[r²SCAN] AlGaAu3 (Pmmn): 5d-projected electron count per Au site in the occupied bands = 9.6, occupied Au 5d band centre relative to E_F = -5.25 eV, 4s-projected electron count per Ga site in the occupied bands = 1.5, occupied Ga 4s band centre relative to E_F = -6.40 eV, 4p-projected electron count per Ga site in the occupied bands = 2.3, occupied Ga 4p band centre relative to E_F = -3.96 eV
[r²SCAN] Cu4Zr2YGe4 (Immm): V_zz(Cu) = -1.19 ×10²¹ V/m², asymmetry parameter of the electric field gradient at Cu = 0.66, magnitude of e²qQ/h at the Cu site = 6.33 MHz, highest Cu NQR frequency = 3.38 MHz
[r²SCAN] BaPd2Si (Pmmn): dip position in the reflection spectrum = 400 nm, reflectivity at the dip wavelength = 33 %
[r²SCAN] Au2PdIrBa6 (R3): 5d-projected electron count per Au site in the occupied bands = 9.9, occupied Au 5d band centre relative to E_F = -4.69 eV
[HSE06] La3BS6 (Cmc21): computed E_g (direct) = 2.76 eV, computed band-gap energy (incl. SOC) = 2.72 eV
[r²SCAN] Sc2AsS (R-3m): Drude plasma energy ħΩ_p = 4.89 eV, RMS Fermi velocity = 6.92 ×10⁵ m/s, ρ_0 × λ = 14.8 ×10⁻¹⁶ Ω m², smallest principal plasma frequency = 4.74 eV, maximum plasma energy ħω_p = 5.17 eV, ρλ product along the best axis = 13.5 ×10⁻¹⁶ Ω m²
[r²SCAN] ZnAg3Mg4 (R-3m): C11 = 128 GPa, C12 = 45.1 GPa, C13 = 28.2 GPa, C33 = 145 GPa, C44 = 26.9 GPa, C14 = -21.6 GPa
[r²SCAN] BiHgMgLi (F-43m): energy separation between the two highest valence bands = 0.87 eV
[r²SCAN] Sr2Zn2Al (Immm): worst-axis ρ_0λ = 33.0 ×10⁻¹⁶ Ω m²
[r2SCAN+rVV10] CeNa2GeSe4 (P2/m): 5d-projected electron count per Ce site in the occupied bands = 2.2, 4f-projected electron count per Ce site in the occupied bands = 1.0, band center ε_4f − E_VBM of occupied Ce states = -1.14 eV, 4s-projected electron count per Ge site in the occupied bands = 1.9, band center ε_4s − E_VBM of occupied Ge states = -6.25 eV, 4p-projected electron count per Ge site in the occupied bands = 1.8
[r²SCAN] CaCu2Ga2 (I4/mmm): mean atomic volume = 17.5 A^3/atom
[r2SCAN+U] CuCoGaO4 (Imma): average electron effective mass = 2.00 m_0
[r2SCAN+U] TiPaCrO6 (P-31c): ab-plane hole mass = 4.0 m_0, hole effective mass along the c axis = 1.9 m_0
[r²SCAN] Sn3La5Sr (P63/mcm): B_0 = 45 GPa
[HSE06] ordered ZnTe0.75Se0.25 (P-43m): computed E_g (direct) = 2.09 eV, computed band-gap energy (incl. SOC) = 1.81 eV, computed E_g^dir (with SOC) = 1.81 eV
[HSE06] Ga2CoF9 (C2/m): computed E_g (direct) = 4.15 eV
[r²SCAN] Pd4RhLa (Cmmm): average Bader charge of La = 1.70 e, average Bader charge of Rh = -0.29 e, average Bader charge of Pd = -0.35 e
[r²SCAN] InNi2Er4Ge4 (C2/m) (remark: metallic, and in good metals electrons carry most of the heat): electronic thermal conductivity from the Wiedemann–Franz law at 300 K = 16 W/m·K, K/μ = 1.57, longitudinal wave speed c_L = 4.44 km s⁻¹, transverse elastic wave velocity v_t = 2.60 km s⁻¹, Debye-averaged speed of sound = 2.89 km s⁻¹, Θ_D = 321 K, minimum phonon thermal conductivity = 0.75 W/m·K
[r²SCAN] Ni2Ca2P (C2/c): imaginary dielectric function ε_2 (interband only) at 3 eV = 9.2, imaginary dielectric function ε_2 (interband only) at 5 eV = 4.7
[r2SCAN shifted to the HSE06 gap] InAsO3 (Pnma): refractive index along the a axis at 589 nm = 2.16, index of refraction for b-polarized light (589 nm) = 2.22, refractive index along the c axis at 589 nm = 2.18
[r²SCAN] YCeO2Te (I4mm): magnetisation μ_0M = 0.11 T
[HSE06] NaCeP2S6 (P-1): computed E_g = 3.60 eV
[r²SCAN] RuMgSc2C (P4/mmm): Drude plasma energy ħΩ_p = 2.92 eV, RMS Fermi velocity = 4.22 ×10⁵ m/s, ρ_0 × λ = 26.3 ×10⁻¹⁶ Ω m², smallest principal plasma frequency = 2.75 eV, maximum plasma energy ħω_p = 3.22 eV, ρλ product along the best axis = 24.6 ×10⁻¹⁶ Ω m²
[r²SCAN] Ga4PdSc (Cmcm): 3d-projected electron count per Sc site in the occupied bands = 1.8, occupied Sc 3d band centre relative to E_F = -2.11 eV, 4d-projected electron count per Pd site in the occupied bands = 9.2, occupied Pd 4d band centre relative to E_F = -4.29 eV, 4s-projected electron count per Ga site in the occupied bands = 1.1, occupied Ga 4s band centre relative to E_F = -6.70 eV